First-principles data

According to LDA, cubic BaSrHfSnO6 (F-43m, No. 216) has an electron effective mass of 0.36 electron masses.

At the LDA level, trigonal HfZrS3Se (P3m1, No. 156) (+2% strain along [0001], no Poisson relaxation) (remark: doubtful: the gap is so narrow that the bands may be inverted) shows an electron effective mass of 0.48 electron masses.

At the PBEsol level, monoclinic BaSrTi2O6 (Cm, No. 8) shows an electron effective mass of 0.76 electron masses.

According to mBJ, monoclinic InGaScAlO6 (Cm, No. 8) ((001) in-plane biaxial strain of +1.5%) has an electron effective mass of 0.44 electron masses.